{"formula": "Ta2Pd3RhAl2", "sg": "I4mm", "xc": "r²SCAN", "V/N [Å^3/atom]": 14.9}
{"formula": "CuNi4AlP", "sg": "P4/mmm", "case": "on the lattice of PdNi4AlP", "xc": "r²SCAN", "resistivity ρ at 300 K [uOhm cm]": 9.4}
{"formula": "orthorhombic NiSbO2", "sg": "C2221", "xc": "r²SCAN", "remark": "without LO-TO splitting", "highest-frequency Γ mode without LO–TO splitting [cm-1]": 574}
{"formula": "cubic CuMoNbTi", "sg": "F-43m", "case": "(001) biaxial strain, ε = -1%", "xc": "TM", "density of states within about 0.2 eV of the Fermi energy [states/eV per atom]": 0.994, "mean Fermi velocity ⟨vF⟩ [10⁵ m/s]": 3.307}